Calculated properties

Q: What does r²SCAN+rVV10 give for melt-quenched amorphous SbTeSe (atomic ratio Sb:Te:Se = 19:42:39) (remark: a learned potential made the glass)?
A: The mass density is 5.379 g/cc, the E is 18.877 GPa, the average atomic coordination is 2.370, the bond length (mean) is 2.699 angstrom and the per-atom formation energy is -0.013 eV per atom.

Task: estimate the r²SCAN+rVV10 result for melt-quenched amorphous Hf₂₂.₅Sr₁₂.₄Ti₂.₆O₆₂.₅ (remark: a learned potential made the glass; this method failed its lab check; its conductivities tend to be low).
Answer: Allen–Feldman thermal conductivity κAF at room temperature 0.697 W/mK and thermal diffusivity a (T = 300 K) 0.305 mm²/s

Q: What does r²SCAN+rVV10 give for melt-quenched amorphous GeAsTe (atomic ratio Ge:As:Te = 24:20:56) (remark: a learned potential made the glass)?
A: The mass density is 5.26 g/cc.

Q: What does HSE06 hybrid DFT give for a Se(Si) center in melt-quenched amorphous Hf₂Si₂N₂O₅ (site-averaged) (remark: this method missed its lab check in oxides; a learned potential made the glass)?
A: The vertical transition level (-1 → 0) relative to the valence band maximum is 0.59 eV and the -1 → 0 charge transition level below the conduction band bottom, atoms fixed in the relaxed structure of charge state -1 is 3.84 eV.

Q: What does HSE06 hybrid DFT give for a Ta(Al) center in melt-quenched amorphous Al₂O₃ (remark: this method missed its lab check; a learned potential made the glass; often inside a band)?
A: The spread (1σ) across sites of the vertical defect level above Ev for charge +1 to 0 is 0.14 eV and the spread (1σ) across sites of the vertical defect level above Ev for charge 0 to -1 is 0.31 eV.

Q: What does r²SCAN+rVV10 give for melt-quenched amorphous SiN₀.₀₆₄ (density 2.399 g/cm³) (remark: a learned potential made the glass)?
A: The harmonic cV at 500 K is 0.834 J g⁻¹ K⁻¹ and the harmonic cV at 600 K is 0.857 J g⁻¹ K⁻¹.

Task: estimate the r2SCAN meta-GGA result for amorphous Zr59Ta34Ni7 (remark: a learned potential made the glass).
Answer: harmonic cV at 100 K 0.157 J g⁻¹ K⁻¹, harmonic cV at 150 K 0.182 J g⁻¹ K⁻¹, harmonic cV at 200 K 0.193 J g⁻¹ K⁻¹, harmonic cV at 250 K 0.199 J g⁻¹ K⁻¹, harmonic cV at room temperature 0.202 J g⁻¹ K⁻¹ and harmonic cV at 400 K 0.205 J g⁻¹ K⁻¹

Q: What does r²SCAN with HSE06's shift give for melt-quenched amorphous Al₂₄Ti₉.₅La₄.₆O₆₁.₉ (remark: a learned potential made the glass)?
A: The theoretical Tauc bandgap Eg is 4.652 eV and the refractive index at 633 nm is 1.899.